DFT results

gas-phase dissociative electron attachment e⁻ + Zn(OH)(hfac) → Zn(OH) + hfac⁻, hfac: hexafluoroacetylacetonato by r2SCAN-D4//ωB97X-D3(BJ) (remark: not checked against measurements) -> Eth (thermochemical, 0 K) 0.18 eV
Cl-loss channel forming IrCl2(OH)⁻ in DEA to gaseous IrCl3(OH) by PBE0-D3(BJ)//ωB97X-D3(BJ) (remark: not checked against measurements) -> Eth (thermochemical, 0 K) -0.32 eV